First-principles data

WC gives In3Al2GaP2As4 in C2, No. 5 (remark: doubtful: it includes the strain energy of another functional's geometry) a mixing energy relative to In3Ga3P2As4 and In3Al3P2As4 in the P2 structure of 2.558 meV atom⁻¹.